Computed values

Within r2SCAN ΔSCF on r2SCAN+rVV10 geometries, a surface Ru atom (bonded to H and 9 Ru; level with the adsorbate-free surface's top heavy atom; one of 4 alike) beside reacted H2S (split into S (on Ru) and 2 × H (on Ru)) on bare Ru(0001) surface (adsorbed at an areal density of 0.99/nm²) (remark: other products may be lower) is found to have a Ru 3d5/2 core-level binding energy relative to EF (calibrated against one experimental peak) of 279.70 eV, a Ru 3d5/2 relative binding energy (substrate line set to zero) of -0.30 eV, an initial-state term of ΔEB(Ru 3d5/2) relative to the substrate line of -0.23 eV and a relaxation contribution to the Ru 3d5/2 chemical shift with respect to the substrate peak of -0.07 eV.